Computed values

[PBEsol on HSE06 geometries] C (carbon) (Fd-3m, #227), defect pair of a substitutional Ge impurity and a C vacancy (Ge_C–V_C), charge +1, spin 1/2, about C2h symmetry, nucleus: C with 4 C at 1.53 to 1.56 Å, 1.53 Å from the atom with the most spin, mean of 2 alike: carbon-13 contact hyperfine coupling = -5.35 MHz, ¹³C anisotropic hyperfine parameter b (A∥ = a + 2b) = 0.82 MHz, atomic spin population (Voronoi partitioning) = 0.003 electrons
[DD-PBE0 on HSE06 geometries] 4H-silicon carbide (P63mc, #186), defect pair of a Cl-for-C substitution and a P-for-Si substitution (Cl_C–P_Si), 4H polytype, charge +1, spin 1/2, on the hexagonal site of C and the hexagonal site of Si, about Cs symmetry, nucleus: C with 4 Si at 1.86 to 1.89 Å, 4.39 Å from the atom with the most spin, mean of 2 alike: carbon-13 contact hyperfine coupling = 24.1 MHz, ¹³C anisotropic hyperfine parameter b (A∥ = a + 2b) = 1.04 MHz, atomic spin population (Voronoi partitioning) = 0.013 electrons
[r2SCAN on HSE06 geometries] alpha-Al2O3 (R-3c), C on Al's site next to a vacancy of Al, charge +2, spin 2, about C1 symmetry, nucleus: C with 3 O at 1.28 to 1.29 Å, part of the defect, 6.86 Å from the atom with the most spin (remark: the ground state is unsure; in a test radical the isotropic part was over 25% off the all-electron value): carbon-13 contact hyperfine coupling = -0.02 MHz, ¹³C anisotropic hyperfine parameter b (A∥ = a + 2b) = 0.20 MHz
[DD-PBE0 on HSE06 geometries] HfO2 (Pca21), C on O's site next to Y on Hf's site, charge 0, spin 1/2, on the O site with 4 Hf at a mean 2.18 Å, about C1 symmetry, nucleus: C with 1 O at 1.44 Å, 3 Hf at 2.21 to 2.38 Å and 1 Y at 2.59 Å, part of the defect and with the most spin (remark: the electron may be partly the host's own): carbon-13 contact hyperfine coupling = 56.9 MHz, ¹³C anisotropic hyperfine parameter b (A∥ = a + 2b) = 64.1 MHz, atomic spin population (Voronoi partitioning) = 0.656 electrons
[PBEsol on HSE06 geometries] monoclinic ZrO2 (P21/c), C on O's site next to Ge on Zr's site, charge +1, spin 1/2, on the O site with 4 Zr at a mean 2.21 Å, about C1 symmetry, nucleus: C with 1 O at 1.41 Å, 1 Ge at 1.90 Å and 2 Zr at 2.33 to 2.72 Å, part of the defect and with the most spin (remark: this charge is never the stable one): carbon-13 contact hyperfine coupling = 77.3 MHz, ¹³C anisotropic hyperfine parameter b (A∥ = a + 2b) = 61.2 MHz, atomic spin population (Voronoi partitioning) = 0.660 electrons
[hybrid DFT (HSE06)] c-boron nitride, defect pair of a C-for-N substitution and a N-site vacancy (C_N–V_N), charge +1, spin 1/2, about Cs symmetry, nucleus: C with 4 B at 1.49 to 1.62 Å, part of the defect, 4.1 Å from the atom with the most spin: carbon-13 contact hyperfine coupling = 0.76 MHz, ¹³C anisotropic hyperfine parameter b (A∥ = a + 2b) = 4.45 MHz, atomic spin population (Voronoi partitioning) = 0.030 electrons, PAW-sphere s spin population of the atom = 0.001 electrons, PAW-sphere p spin population of the atom = 0.020 electrons